First-principles data

We ran hybrid DFT (HSE06) on interstitial H near the interface of SiO2 on the polar faces of Al0.25Ga0.75N (3.4 Å into the Al0.25Ga0.75N from interface 1, the metal face, (0001), of Al0.25Ga0.75N against SiO2, bonded to 1 N at charge +1, bonded to 2 Al + 1 Ga at charge -1) (remark: one site in one model; a metastable level; the H stays a proton, with its electrons on the stack's own atoms; its depth differs with its charge; this method missed its lab check) and found that its defect level (0/-1) above E_V of a-SiO2 is 3.02 eV and its E_C − E_t (0/-1, a-SiO2) is 4.45 eV.
We ran hybrid DFT (HSE06) on an O vacancy near the o-HfO2(100)/a-SiO2 interface (o-HfO2, 0.3 Å from interface 1, 2×Hf + 1×Si coordination) (remark: one site in one model; this method missed its lab check) and found that its defect level (0/-1) above E_V of a-SiO2 is 5.61 eV, its E_C − E_t (0/-1, a-SiO2) is 1.87 eV, its ε(-1/-2) − E_VBM (orthorhombic HfO2) is 5.13 eV, its E_C − ε(-1/-2) for orthorhombic HfO2 is 0.90 eV, its defect level (-1/-2) above E_V of a-SiO2 is 5.69 eV and its E_C − E_t (-1/-2, a-SiO2) is 1.78 eV.
We ran hybrid DFT (HSE06) on Hf-on-Si substitution near the interface between an orthorhombic Hf0.5Zr0.5O2(100) overlayer and amorphous SiO2 (at a depth of 2.1 Å in amorphous SiO2 from interface 2, 4-fold coordinated by O) (remark: one site in one model; includes a wider rearrangement of the stack; involves a charge at which the stack's own anions bond to each other; not converged with the cell's size; its depth differs with its charge; this method missed its lab check) and found that its defect level (+2/0) above E_V of a-SiO2 is 2.27 eV and its E_C − E_t (+2/0, a-SiO2) is 5.20 eV.